Simulation summary

Ba2HgNpS6 in P2_1/c was studied in r²SCAN+rVV10, where its VBM-referenced center of mass of the occupied Np 5f partial DOS equals -1.09 eV, its number of 3p electrons per sulfur atom in filled states equals 4.8 and its VBM-referenced center of mass of the occupied S 3p partial DOS equals -1.69 eV.